crystal; case; theory; remark; work function [eV]
SnTiS2Se2; sheet; DFT-PBEsol; doubtful; 5.75